First-principles data

monoclinic IrAsS4 (No. 12) | r2SCAN+rVV10 | electron mass within layers 0.18 m_e | electron density of states mass 0.32 m_e | effective density of conduction states at 300 K 4.4e+18 per cm³ | distance to the next conduction band 1.76 eV | hole mass 0.88 m_e | hole mass within layers 0.76 m_e
C16H8F6O6S2 (P-1) | r2SCAN+rVV10 | mean Bader basin volume (C) 9.4 Å³ | mean Bader basin volume (H) 6.2 Å³ | mean Bader basin volume (O) 16.9 Å³ | mean Bader basin volume (S) 5.2 Å³ | mean Bader basin volume (F) 14.5 Å³